[HSE12] rhombohedral Mo₃W₃Sn₂ in R3̄: DOS near EF (about ±0.4 eV) = 0.404 states/eV per atom
[HSEsol] tetragonal Sc₆CuAuAl₄ in I4/mmm: DOS near EF (about ±0.4 eV) = 0.418 states/eV per atom